Simulation summary

Task: estimate the r2SCAN result for tetragonal Ga1 In2 Ti9 (P4/mmm).
Answer: magnetic polarization J 0.72 T and spin polarization at the Fermi level 19 %